## trigonal SnMoS2Se2 (No. 156)
rVV10 results
mean density of states in a window of roughly ±0.4 eV centred on EF: 0.479 states/eV per atom